Computed values

Compound & Symmetry & Case & Theory & Remark & Result & measured \\
\hline
Mo2Cr2CN3 & P3m1 & W substitutional on Mo (next to 3 C and 3 N), W doping level: 25% & DFT (PBE) & - & DOS within ~0.4 eV of EF 0.514 states/eV per atom & - \\
RuMo (11-20) & R-3m & thickness t = 8.3 Å & DFT (PBEsol) & - & theoretical electronic band gap 0.00 eV & bulk Mo0.5Ru0.5 (alloy): band gap = 0 eV (a metal, no gap) \\
L11 NiCu & R-3m & - & DFT-LDA & - & DOS within ~0.2 eV of EF 0.834 states/eV per atom; mean Fermi speed 3.534 10⁵ m/s & - \\
Nb4C3 & R-3m & - & r2SCAN meta-GGA & - & atomic volume 12.5 Å³ per atom & - \\
Hg2ZnSeTe2 & Imm2 & (100) surface, 8.8 Å film & PBE+D3(BJ) & doubtful: it includes the strain energy of another functional's geometry & surface energy σ 0.30 J/m2 & - \\
ordered Sn0.25Ge0.5Si0.25O2 & P-1 & - & DFT (PBEsol) & - & lattice constant a 4.474 Å; cell parameter along the b axis 5.302 Å; c-axis lattice parameter 5.303 Å; crystallographic density Dx 6.023 g/cm3; mean nearest-neighbour (NN) spacing 1.844 Å; average distance between Ge and its 6 nearest neighbours 1.906 Å & - \\
CdSnAs2 (11-20) & R-3m & thickness t = 4.0 Å & DFT-LDA & - & CBM depth below vacuum 4.11 eV & CdSnAs2 (I-42d): electron affinity = 4.9 eV \\
ordered Ga0.6Al0.4N & I-4m2 & Pb substitutional on Ga (site 2 of 2), substituted fraction x = 1/15 & DFT (PBE) & - & lattice constant a 3.203 Å; c-axis lattice parameter 22.57 Å; average distance from the dopant site to its 4 nearest neighbors 2.255 Å; lattice volume change on a per-atom basis 2.373 % & - \\